DFT results

crystal; theory; remark; E_th (thermochemical, 0 K) [eV]
gas-phase dissociative electron attachment e⁻ + LaHEt2 → LaEt2 + H⁻; B2GP-PLYP-D3(BJ)//ωB97X-D3(BJ); not checked against measurements; 2.39
H⁻ production by DEA to gas-phase GeH3I with GeH2I as the neutral fragment; r2SCAN-D4//ωB97X-D3(BJ); not checked against measurements; 2.62